DFT results

* tetragonal PtPd3Au2 (110) surface [No. 123], 11.9 Å thin film: EAM (force field) surface energy σ 1.52 J/m²
* monoclinic BaSI (010) surface [No. 12], 12.7 Å thin film: SOGGA (remark: doubtful: it includes the strain energy of another functional's geometry) surface energy σ 0.28 J/m²
* TiPt [Pnma], (001) surface, 8.2 Å film: TM (remark: doubtful: it includes the strain energy of another functional's geometry) surface energy σ 2.47 J/m²
* PtIn2 [Fm-3m], (311) surface, 5.8 Å film: r2SCAN+SOC (remark: doubtful: it includes the strain energy of another functional's geometry) surface energy σ 1.19 J/m²
* tetragonal YCu4P2 (001) surface [No. 136], 5.6 Å thin film: DFT-r2SCAN surface energy σ 1.35 J/m²
* antifluorite lithium sulphide (110) surface, 4.0 Å thin film: PBEsol+D3(BJ) surface energy σ 0.84 J/m²
* orthorhombic SrZnGa2 (001) surface [No. 63], 13.4 Å thin film: DFT-r2SCAN surface energy σ 0.41 J/m²
* tetragonal lead iron tantalate (100) surface [No. 87], 11.2 Å thin film: DFT-r2SCAN (remark: not the ground state; doubtful: the cells may differ in a second way, such as a distortion that only some of them made, so their differences needn't come from the stated change) surface energy σ 1.03 J/m²